formula; space group; system; method; remark; result
Zr8V15SbO56; R3; -; r2SCAN; -; formation energy from the elements -2.83 eV atom⁻¹
NaGe3SbTe5; R3m; -; r2SCAN+rVV10; -; "shear elastic modulus 24 GPa; Young's modulus (Y) 60 GPa"
Au4In3Sn2Sb; P3m1; -; r2SCAN+rVV10; -; "density ρ 10.56 g/cm³; E_hull (compound itself excluded from the hull) 42 meV atom⁻¹; cohesive energy Ec 3.46 eV atom⁻¹; N(EF) 0.35 per eV per atom"
Sc3AsS; Pnma; -; r2SCAN; the magnetic order is undecided; "highest magnetic moment on any atom 0.16 μ_B; magnetic polarization J 0.00 T; Fermi-level spin polarization magnitude 0.00 %; energy by which FM order is favored over the best competing order -1 meV per magnetic atom"
HoAgTe2 (001) surface; P-421m; -; the study of adsorption in HSE06+D4 (starting from r2SCAN's structures); -; CO adsorption energy (HSE06+D4) -0.61 eV
tetragonal TiIr (101) surface; -; -; RPBE; -; "RPBE ΔE_ads(*H) -0.57 eV; RPBE adsorption energy of OH -1.16 eV; ΔE_H* − ΔE_OH* from RPBE 0.59 eV"
Ga2Al4O9; C2/m; neutral O vacancy; HSE06; -; M_tot(with vacancy) − M_tot(pristine) 0.00 μ_B
Ga24TiGe5O48; P2/m; -; r2SCANh; -; volume per atom 10.8 Å³ per atom
chalcopyrite MgSnAs2; -; neutral vacancy on the magnesium sublattice (VMg); r2SCAN; -; M_tot(with vacancy) − M_tot(pristine) 1.47 μ_B
KNaAg2GeS4; F222; -; r2SCAN+rVV10; -; volume per atom 23.1 Å³ per atom
GdCoGa2; Cmmm; -; r2SCAN; -; "equilibrium crystal shape (ECS) elongation 1.16; Wulff shape flatness 1.05; Wulff-averaged surface energy 1.40 J/m²; formation energy at a particle size of 5 nm -0.305 eV atom⁻¹; Wadell sphericity of the Wulff polyhedron 0.94"
InAl2N3; Cmc21; -; derived from HSE06, and from the study of doping limits (r2SCAN, against HSE06's band edges); -; Fermi energy range ΔEF between the two doping limits 3.80 eV
Zr2BCl2; R-3m; -; vdW-DF3-opt2; -; formation energy from the elements -1.55 eV atom⁻¹
nitryl hexafluoroarsenate; C2/m; -; r2SCAN+rVV10; -; "density ρ 3.26 g/cm³; E_hull (compound itself excluded from the hull) -128 meV atom⁻¹; cohesive energy Ec 3.58 eV atom⁻¹"
Al4Se3; Pnnm; -; HSE06; -; "theoretical Eg (direct) 0.66 eV; theoretical energy gap including spin-orbit interaction 0.65 eV"
MgCdSe2; P-4m2; substitutional nitrogen impurity at the selenium site (NSe); r2SCAN+rVV10, against HSE06's band edges; -; "energy of the defect's acceptor level (E_VBM = 0) 0.58 eV; distance of the deepest charge transition level from the closer band edge 0.58 eV; defect emission peak energy 1.59 eV; classical energy barrier to non-radiative capture at the defect 1.98 eV"
CaSmGa (11-24) surface; P63/mmc; -; r2SCAN; -; WF 3.04 eV
Th2Zr2N3; C2/m; -; r2SCAN; -; B0 167 GPa
La4AgTe3; P2/c; (111) surface; r2SCAN; -; WF 2.82 eV
ZnGaAlSe4; I-4; neutral vacancy on the aluminum sublattice (VAl), in the aluminum-rich limit; r2SCAN; -; E_f 4.27 eV
rubidium niobate (110) surface; C2/m; -; the study of adsorption in HSE06+D4 (starting from r2SCAN's structures); -; HSE06+D4 adsorption energy of hydrogen 0.60 eV
CaZr2N3; Pnma; -; r2SCAN; -; "density ρ 5.79 g/cm³; E_hull (compound itself excluded from the hull) 60 meV atom⁻¹; cohesive energy Ec 6.42 eV atom⁻¹; N(EF) 0.17 per eV per atom"
Hf4CuSi3; Pmm2; -; r2SCAN+rVV10; -; "density ρ 10.59 g/cm³; E_hull (compound itself excluded from the hull) 47 meV atom⁻¹; cohesive energy Ec 6.41 eV atom⁻¹; N(EF) 0.47 per eV per atom"
Sc7Al24SbN32; Cm; no spin; r2SCANh; -; density ρ 3.49 g/cm³
Mg2GeSe4 (112) surface; I-4; -; r2SCAN+rVV10; -; surface formation energy 0.61 J/m²
perovskite dysprosium cobaltate; -; -; r2SCAN; -; B0 225 GPa
PdAu6; R-3m; (11-23) surface; r2SCAN; -; surface formation energy 1.13 J/m²
LuCrB4; Pbam; -; r2SCAN+rVV10; -; magnetic moment per atom 0.00 μB per atom
Sc2NiIr5B2; P4/mbm; -; r2SCAN; -; theoretical energy band gap 0.00 eV
Ba2Ti13O22; Cc; -; r2SCAN+U; -; "highest magnetic moment on any atom 0.66 μ_B; magnetic polarization J 0.00 T"
Cr2TeO6; P42/mnm; -; r2SCAN; -; "shear elastic modulus 117 GPa; Young's modulus (Y) 298 GPa"
MgCd3O4; P-43m; -; r2SCAN; -; theoretical energy band gap 0.84 eV